## HfIrCu (space group Cmcm), (010) biaxial strain, ε = -1.5%
rVV10 results
D(E) averaged from about 0.2 eV below to about 0.2 eV above EF: 0.528 states/eV per atom

## LaSbS2F2 (space group Pmn2_1), (001) biaxial strain, ε = +1.5%
HSE06 results
theoretical band gap: 2.5 eV

## La4Ti3O12 (space group R-3), +2.4% biaxial strain parallel to (11-20), zero out-of-plane strain
r²SCAN results
strain-induced change in total energy: 15.32 meV atom⁻¹
mean in-plane stress (negative in compression): 7.753 GPa

## NaAlSe2 (space group C2/c), (001) biaxial strain, ε = -0.8%
HSE06 results
a-axis lattice constant: 8.692 Å
b: 9.279 Å
lattice constant c: 6.237 Å
theoretical density: 3.408 g/cm3
average nearest-neighbour interatomic distance: 2.537 Å
shortest Al nearest-neighbour distance: 2.398 Å